Calculated properties

- C4H5LiO2 (space group C2/c), (40-1) surface, ending in H (out of H2C) over HC (out of H2C) and LiH2C2O, from the bulk band edges: r2SCAN+rVV10 ionization energy 6.34 eV
- RbZn(HSeO₃)₂Cl (space group P2/c), substitutional S on the Cl site: hybrid DFT (HSE06) transition level above valence band (+1/0) 0.48 eV, transition level below conduction band (+1/0) 5.43 eV, transition level above valence band (0/-1) 2.93 eV, transition level below conduction band (0/-1) 2.97 eV
- Sc₆TeO₁₂ (space group R3̄), Sc–Te exchange defect, charge: 0: DFT (r2SCAN) energy to exchange two nearby atoms 2.66 eV
- BiCuO₂ (space group P2₁/m), O vacancy, 2e site, x = 0.8, y = 0.25, z = 0.92, in the growth limit that most favours the defect: r2SCAN+rVV10 with HSE06 band edges (remark: further charges may be stable) formation energy with Fermi level in mid gap 1.68 eV
- Ba₃Cu₃Sc₄O₁₂ (100) surface (space group I4/mcm), terminated by 2 O over Ba, from the bulk band edges: hybrid DFT (HSE06) ionization energy 5.57 eV
- BaHfV2O8 (space group P-3m1), (10-12) surface, ending in O over O, from the bulk band edges: hybrid DFT (HSE06) ionization energy 8.42 eV
- CuFeO(PO₄) (space group Pnma), neutral Cu vacancy, copper chemical potential at its upper limit: r2SCAN+U formation energy 3.19 eV
- chalcopyrite GaAlAs₂, As-on-Ga antisite defect: DD-RSH-CAM (remark: further charges may be stable) transition level above valence band (+2/+1) 0.61 eV, transition level below conduction band (+2/+1) 1.52 eV, transition level above valence band (+1/0) 1.05 eV, transition level below conduction band (+1/0) 1.09 eV
- BiScO3 (space group R3c), Pb on Bi's site: r2SCAN with HSE06 band edges zero phonon line (electron capture at charge 0) 3.27 eV, relaxation energy (electron capture at charge 0) 0.87 eV, mean phonon energy (electron capture at charge 0) 52 meV, lower bound on the Huang Rhys factor (electron capture at charge 0) 16.7, classical barrier to nonradiative capture (electron capture at charge 0) 1.64 eV, emission peak if radiative (electron capture at charge 0) 2.40 eV
- zincblende zinc monosulfide (space group F4̄3m), pair made of substitutional Cl on the S site and substitutional Cl on the S site: hybrid DFT (HSE06) metastable transition level above valence band (+2/+1) 2.99 eV, metastable transition level below conduction band (+2/+1) 0.38 eV
- ZnAl₁₀O₁₆ (space group R3m), substitutional N on the O site, on the 9b lattice site at 0.15, 0.85, 0.27: r2SCAN with HSE06 band edges (remark: further charges may be stable) emission width at 300 K (electron capture at charge 0) 0.85 eV
- Ca₂HfO₄ (space group Pbam), excess electron self-trapped as a small polaron: DFT (r2SCAN) trapping energy 0.07 eV, level below conduction band 0.79 eV, distortion energy 0.72 eV